When neutral titanium on the indium site (site 1 of 2) in TiIn₂CaO₆ [R3, No. 146] (40-atom cell) is calculated with r2SCAN+D3(BJ)-ATM, the net spin moment of the cell is 0.926 μB and the largest spin moment on one atom is 0.189 μB. When neutral bismuth on the selenium site (next to 6 Ba) in Bi₂Ba₂Se₅ [P3̄m1, No. 164] (36-atom cell) is calculated with r²SCAN, the net spin moment of the cell is 0.908 μB. We ran PBEsol on a neutral vacant oxygen site (2-fold site) in Ta₂NaKO₆ [Amm2, No. 38] (40-atom cell) (remark: doubtful: the moment doesn't fit the electron count, so bands are partly filled on this k-mesh) and found that its net spin moment of the cell is 1.298 μB and its largest spin moment on one atom is 0.059 μB. When a neutral vacant iron site in AlFeRuTa [F4̄3m, No. 216] (32-atom cell) is calculated with PBEsol (remark: doubtful), the net spin moment of the cell is 0.390 μB and the largest spin moment on one atom is 0.101 μB. We ran r²SCAN on a neutral vacant gallium site (site 2 of 3) in AlGa₃P₃As [Pmm2, No. 25] (32-atom cell) (remark: doubtful: the moment doesn't fit the electron count, so bands are partly filled on this k-mesh) and found that its net spin moment of the cell is 1.667 μB and its largest spin moment on one atom is 0.348 μB. We ran r2SCANh on Ir substituting for Ru in FeSi-type RuSi [P213] (1 in 16) and found that its net spin moment of the cell is 1 μB and its largest spin moment on one atom is 0.196 μB. We ran r²SCAN on a neutral vacant germanium site (site 2 of 2) in TiGe₃O₈ [P2/m, No. 10] (48-atom cell) and found that its net spin moment of the cell is 4 μB and its largest spin moment on one atom is 0.684 μB. When a neutral vacant nitrogen site (site 1 of 4) in Al₇GaN₄P₄ [Cm, No. 8] (48-atom cell) is calculated with PBEsol0 (remark: doubtful: the moment doesn't fit the electron count, so bands are partly filled on this k-mesh), the net spin moment of the cell is 2 μB and the largest spin moment on one atom is 0.091 μB. When Ga substituting for Si in akimotoite (MgSiO3) [R-3] (1 in 8) is calculated with WC, the net spin moment of the cell is 0.999 μB and the largest spin moment on one atom is 0.108 μB. We ran PBEsol on neutral indium on the hafnium site in HfIn₂MgO₆ [R3, No. 146] (40-atom cell) and found that its net spin moment of the cell is 0.999 μB and its largest spin moment on one atom is 0.110 μB. When zinc incorporated on the vanadium sublattice in orthorhombic V₂O₅ [Pmmn, No. 59] (1 in 8) is calculated with N12, the net spin moment of the cell is 3.001 μB and the largest spin moment on one atom is 1.502 μB. We ran r2SCAN+D3(BJ) on sulfur incorporated on the bromine sublattice in PtBr₂I₂ [C2/m, No. 12] (1 in 10) and found that its net spin moment of the cell is 1 μB and its largest spin moment on one atom is 0.616 μB.